compound & symmetry & system & method & remark & result & experiment \\
\hline
rhombohedral BaCO3 (11-20) & R3m, no. 160 & 8.1 Å film & LDA & - & EA 1.52 eV & - \\
orthorhombic Na2SeO4 (0 1 0) & Fddd, no. 70 & 5.2 Å film & PBE & - & ionization potential (IP) 6.89 eV & - \\
Ag7Au5In2Sn2 & I-42m & - & PBEsol & - & crystal density 12.70 g/cm³; mean nearest-neighbour (NN) spacing 2.921 Å; length of lattice vector a 5.905 Å; unit cell dimension c 16.55 Å; mean interatomic distance between silver and its 12 nearest neighbouring atoms 2.942 Å; mean interatomic distance between gold and its 12 nearest neighbouring atoms 2.946 Å & - \\
HfSiO4 & Cmmm & (010) surface, 9.8 Å film & rSCAN & - & EA 5.46 eV & - \\
cubic CdF2 (1 1 1) & - & 15.6 Å film & WC & - & ionization potential (IP) 8.18 eV & CdF2 (Fm-3m): ionisation energy 11.7 eV (photoemission threshold, UPS) \\
WPdSi & P-62m & - & PET-OMat-S (machine-learned potential) & - & formation energy from the elements -0.18 eV/atom & - \\
tetragonal BaFe2As2 & I4/mmm & - & r²SCAN+rVV10 & doubtful & density of states N(E) averaged over approximately E_F ± 0.2 eV 0.631 states/eV per atom & - \\
trigonal Sn3SSe5 & P31m, no. 157 & - & rev-vdW-DF2 & - & formation energy from the elements -0.37 eV/atom & - \\